| Crystal | System | Theory | Remark | Quadrupole coupling C_Q of ¹⁷O [MHz] | Field-gradient asymmetry η |
|---|---|---|---|---|---|
| InGaZnO4 with an amorphous structure | O atom (bonded to 1 Ga and 2 Zn; 2.86 Å from the defect) at an O vacancy holding two H (charge +2; as one H on metal and a hydroxyl; the missing O was bonded to 3 In and 1 Zn; nearest metals Zn at 1.7 Å, In at 2.2 Å, In at 2.3 Å, In at 2.5 Å and Zn at 3.0 Å) | r²SCAN | such values missed their lab check; a learned potential made the glass | 3.44 | 0.18 |